Simulation summary

At the optB88-vdW//rev-vdW-DF2 level, the reaction AlH3(N(CH3)3)* → AlH3* + N(CH3)3* on Mo(110) precovered with 10.7 F per nm² (surface cell area 1.12 nm²) (remark: the same calculation in rev-vdW-DF2 missed its lab check on clean surfaces' barriers; the layer rearranges into a higher form than its reference, and a lower one may exist; an adsorbed state may be short-lived; it may split as it lands; the layer has a lower arrangement that the search missed; the barrier may be too high, as the path starts above the reactants' lowest state; only an estimate, as no saddle converged) shows an activation barrier relative to the adsorbed reactant of 1.74 eV. According to RPBE ΔSCF on r2SCAN+rVV10 geometries, a surface Co atom (bonded to 9 Co, and to F and Mo of the adsorbate; level with the adsorbate-free surface's top heavy atom) beside reacted MoF6 (split into F5Mo (on Co) and F (on Co)) on clean Co(0001) surface (θ = 1.19 nm⁻²) (remark: its lab check passed, but had no case like this; its calibration, in a metal, may not carry over; other products may be lower; about the mean of a spin-split line) has a binding energy of the Co 2p3/2 photoemission line (zero at the Fermi level, calibrated using one measured line) of 778.18 eV.